Simulation summary

## Ga-Zn-O in the amorphous phase (Ga:Zn at. ratio 1:2), O atom (bonded to 4 Zn; 3.67 Å from the defect) at an O vacancy (charge 0; the missing O was bonded to 4 Zn; nearest metals Zn at 1.4 Å, Zn at 1.4 Å, Zn at 1.7 Å, Zn at 3.1 Å and Zn at 3.4 Å)
r²SCAN results
remark: not checked against measurements; a learned potential made the glass; with the core hole its sign may differ
initial-state O 1s core-level shift (CLS) from the mean O binding energy in the defect-free film: 0.40 eV
initial-state O 1s core-level binding energy shift relative to the same atom in the defect-free structure: -0.12 eV

## InGaZnO4 in the amorphous state, O atom (bonded to 3 In and 1 Zn; 3.48 Å from the defect) at an O vacancy with one H 3.5 Å away (charge -1; as H on metal; the missing O was bonded to 3 In and 1 Ga; the metals nearest to the vacant site are In at 1.6 Å, In at 1.8 Å, In at 2.2 Å, Zn at 3.5 Å and Ga at 3.6 Å)
r²SCAN results
remark: not checked against measurements; a learned potential made the glass; metals trap two of the electrons, and in HSE06 such forms are almost never as stable as charge +1; without the cell's charged background, about 0.2 eV higher per unit of positive charge; with the core hole its sign may differ
initial-state O 1s core-level shift (CLS) from the mean O binding energy in the defect-free film: 0.17 eV
initial-state O 1s core-level binding energy shift relative to the same atom in the defect-free structure: -0.11 eV

## amorphous phase of In-Ga-Zn-O with 2:1:3 cation stoichiometry, O atom (bonded to 1 In and 3 Zn; 2.55 Å from the defect) at interstitial H (charge -1; as a hydroxyl; nearest metals Zn at 2.1 Å, Zn at 2.3 Å, Zn at 2.4 Å, In at 2.5 Å and In at 2.7 Å)
r²SCAN results
remark: not checked against measurements; a learned potential made the glass; the structure isn't a minimum in HSE06; metals trap two of the electrons, and in HSE06 such forms are almost never as stable as charge +1; includes a lasting rearrangement of the glass; without the cell's charged background, about 0.2 eV higher per unit of positive charge; with the core hole its sign may differ
initial-state O 1s core-level shift (CLS) from the mean O binding energy in the defect-free film: -0.01 eV
initial-state O 1s core-level binding energy shift relative to the same atom in the defect-free structure: -0.07 eV

## In-Ga-O in the amorphous phase (In:Ga at. ratio 1:1), O atom (bonded to 1 In and 2 Ga; 3.96 Å from the defect) at an O vacancy holding two H (charge 0; as two H on metals; the missing O was bonded to 2 In and 1 Ga; nearest metals Ga at 1.7 Å, In at 2.2 Å, In at 2.2 Å, In at 3.6 Å and Ga at 3.7 Å)
r²SCAN results
remark: not checked against measurements; a learned potential made the glass; with the core hole its sign may differ
initial-state O 1s core-level shift (CLS) from the mean O binding energy in the defect-free film: -0.12 eV
initial-state O 1s core-level binding energy shift relative to the same atom in the defect-free structure: 0.01 eV

## In-Zn-O in the amorphous phase (In:Zn at. ratio 2:1), O atom (bonded to 3 In and 1 Zn; 3.02 Å from the defect) at an O vacancy with one H 3.7 Å away (charge -1; as H on metal; the missing O was bonded to 1 In and 2 Zn; the metals nearest to the vacant site are Zn at 1.7 Å, In at 1.8 Å, Zn at 1.8 Å, Zn at 3.0 Å and In at 3.4 Å)
r²SCAN results
remark: not checked against measurements; a learned potential made the glass; it may ionize in a larger cell; metals trap two of the electrons, and in HSE06 such forms are almost never as stable as charge +1; without the cell's charged background, about 0.2 eV higher per unit of positive charge; with the core hole its sign may differ
initial-state O 1s core-level shift (CLS) from the mean O binding energy in the defect-free film: -0.34 eV
initial-state O 1s core-level binding energy shift relative to the same atom in the defect-free structure: 0.02 eV

## amorphous In-Ga oxide (In:Ga = 2:1), O atom (bonded to 4 Ga; 3.72 Å from the defect) at interstitial H (charge +1; as a hydroxyl; nearest metals Ga at 2.4 Å, Ga at 2.4 Å, Ga at 2.4 Å, In at 2.8 Å and In at 2.9 Å)
r²SCAN results
remark: not checked against measurements; a learned potential made the glass; without the cell's charged background, about 0.2 eV higher per unit of positive charge; with the core hole its sign may differ
initial-state O 1s core-level shift (CLS) from the mean O binding energy in the defect-free film: 0.38 eV
initial-state O 1s core-level binding energy shift relative to the same atom in the defect-free structure: 0.01 eV

## In-Ga-O in the amorphous phase (In:Ga at. ratio 1:2), O atom (bonded to 3 In and 1 Ga; 3.85 Å from the defect) at an O vacancy (charge 0; the missing O was bonded to 2 In and 1 Ga; nearest metals Ga at 1.4 Å, In at 2.1 Å, In at 2.5 Å, Ga at 2.9 Å and Ga at 3.3 Å)
r²SCAN results
remark: not checked against measurements; a learned potential made the glass; with the core hole its sign may differ
initial-state O 1s core-level shift (CLS) from the mean O binding energy in the defect-free film: 0.28 eV
initial-state O 1s core-level binding energy shift relative to the same atom in the defect-free structure: -0.16 eV

## amorphous In2O3, O atom (bonded to 3 In; 3.37 Å from the defect) at an O vacancy holding one H (charge +1; as H on metal; the missing O was bonded to 4 In; nearest metals In at 2.0 Å, In at 2.4 Å, In at 2.5 Å, In at 2.6 Å and In at 3.4 Å)
r²SCAN results
remark: not checked against measurements; a learned potential made the glass; without the cell's charged background, about 0.2 eV higher per unit of positive charge; with the core hole its sign may differ
initial-state O 1s core-level shift (CLS) from the mean O binding energy in the defect-free film: -0.11 eV
initial-state O 1s core-level binding energy shift relative to the same atom in the defect-free structure: 0.01 eV

## amorphous phase of In-Ga-Zn-O with 1:2:1 cation stoichiometry, O atom (bonded to 3 Ga; 2.62 Å from the defect) at an O vacancy (charge +2; the missing O was bonded to 1 In, 1 Ga and 1 Zn; nearest metals Zn at 2.5 Å, In at 2.8 Å, Ga at 2.9 Å, Ga at 3.2 Å and Zn at 3.3 Å)
r²SCAN results
remark: not checked against measurements; a learned potential made the glass; without the cell's charged background, about 0.2 eV higher per unit of positive charge; with the core hole its sign may differ
initial-state O 1s core-level shift (CLS) from the mean O binding energy in the defect-free film: 0.90 eV
initial-state O 1s core-level binding energy shift relative to the same atom in the defect-free structure: 0.24 eV

## Ga-Zn-O in the amorphous phase (Ga:Zn at. ratio 2:1), O atom (bonded to 3 Ga; 2.63 Å from the defect) at an O vacancy with one H 3.6 Å away (charge -1; as H on metal; the missing O was bonded to 2 Ga and 1 Zn; the metals nearest to the vacant site are Ga at 1.5 Å, Ga at 1.6 Å, Zn at 2.1 Å, Ga at 3.2 Å and Ga at 3.2 Å)
r²SCAN results
remark: not checked against measurements; a learned potential made the glass; metals trap two of the electrons; includes a lasting rearrangement of the glass; without the cell's charged background, about 0.2 eV higher per unit of positive charge; with the core hole its sign may differ
initial-state O 1s core-level shift (CLS) from the mean O binding energy in the defect-free film: 0.30 eV
initial-state O 1s core-level binding energy shift relative to the same atom in the defect-free structure: -0.06 eV

## amorphous In-Zn oxide (In:Zn = 1:2), O atom (bonded to 1 In and 4 Zn; to 1 In and 3 Zn without the defect; 3.97 Å from the defect) at an O vacancy (charge +2; the missing O was bonded to 2 In and 2 Zn; nearest metals Zn at 2.2 Å, Zn at 2.7 Å, In at 2.8 Å, In at 3.0 Å and Zn at 3.1 Å)
r²SCAN results
remark: not checked against measurements; a learned potential made the glass; without the cell's charged background, about 0.2 eV higher per unit of positive charge; with the core hole its sign may differ
initial-state O 1s core-level shift (CLS) from the mean O binding energy in the defect-free film: -0.01 eV
initial-state O 1s core-level binding energy shift relative to the same atom in the defect-free structure: 0.13 eV

## In-Zn-O in the amorphous phase (In:Zn at. ratio 1:5), O atom (bonded to 3 In and 1 Zn; 3.03 Å from the defect) at an O vacancy holding one H (charge +1; as H on metal; the missing O was bonded to 2 In and 2 Zn; nearest metals Zn at 1.9 Å, In at 2.2 Å, In at 2.4 Å, Zn at 2.7 Å and Zn at 3.6 Å)
r²SCAN results
remark: not checked against measurements; a learned potential made the glass; without the cell's charged background, about 0.2 eV higher per unit of positive charge; with the core hole its sign may differ
initial-state O 1s core-level shift (CLS) from the mean O binding energy in the defect-free film: 0.44 eV
initial-state O 1s core-level binding energy shift relative to the same atom in the defect-free structure: 0.12 eV

## amorphous In-Ga-Zn oxide (In:Ga:Zn = 3:1:1), O atom (bonded to 2 In and 1 Ga; 3.98 Å from the defect) at an O vacancy with one H 2.8 Å away (charge -1; as H on metal; the missing O was bonded to 3 In and 1 Ga; the metals nearest to the vacant site are Ga at 1.4 Å, In at 2.0 Å, In at 2.5 Å, In at 3.6 Å and Ga at 3.9 Å)
r²SCAN results
remark: not checked against measurements; a learned potential made the glass; metals trap two of the electrons, and in HSE06 such forms are almost never as stable as charge +1; without the cell's charged background, about 0.2 eV higher per unit of positive charge; with the core hole its sign may differ
initial-state O 1s core-level shift (CLS) from the mean O binding energy in the defect-free film: 0.43 eV
initial-state O 1s core-level binding energy shift relative to the same atom in the defect-free structure: 0.15 eV

## amorphous phase of In-Ga-Zn-O with 1:4:1 cation stoichiometry, O atom (bonded to 2 In and 1 Ga; 2.57 Å from the defect) at an O vacancy (charge 0; the missing O was bonded to 1 In and 2 Ga; nearest metals In at 1.2 Å, Ga at 1.6 Å, Ga at 3.2 Å, Ga at 3.3 Å and Ga at 3.4 Å)
r²SCAN results
remark: not checked against measurements; a learned potential made the glass; includes a lasting rearrangement of the glass; with the core hole its sign may differ
initial-state O 1s core-level shift (CLS) from the mean O binding energy in the defect-free film: -0.20 eV
initial-state O 1s core-level binding energy shift relative to the same atom in the defect-free structure: -0.15 eV

## In-Zn-O in the amorphous phase (In:Zn at. ratio 1:1), O atom (bonded to 1 In and 3 Zn; 3.43 Å from the defect) (the lower in shift of 2 such) at an O vacancy holding one H (charge -1; as H on metal; the missing O was bonded to 1 In and 2 Zn; nearest metals Zn at 1.7 Å, In at 1.9 Å, Zn at 2.0 Å, Zn at 3.1 Å and Zn at 3.4 Å)
r²SCAN results
remark: not checked against measurements; a learned potential made the glass; it may ionize in a larger cell; metals trap two of the electrons, and in HSE06 such forms are almost never as stable as charge +1; without the cell's charged background, about 0.2 eV higher per unit of positive charge; with the core hole its sign may differ
initial-state O 1s core-level shift (CLS) from the mean O binding energy in the defect-free film: -0.16 eV
initial-state O 1s core-level binding energy shift relative to the same atom in the defect-free structure: -0.16 eV

## In-Zn-O in the amorphous phase (In:Zn at. ratio 5:1), O atom (bonded to 4 In; 2.78 Å from the defect) at an O vacancy holding two H (charge 0; as two H on metals; the missing O was bonded to 2 In and 1 Zn; nearest metals Zn at 2.0 Å, In at 2.2 Å, In at 2.5 Å, Zn at 2.7 Å and In at 3.5 Å)
r²SCAN results
remark: not checked against measurements; a learned potential made the glass; includes a lasting rearrangement of the glass; with the core hole its sign may differ
initial-state O 1s core-level shift (CLS) from the mean O binding energy in the defect-free film: -0.19 eV
initial-state O 1s core-level binding energy shift relative to the same atom in the defect-free structure: -0.16 eV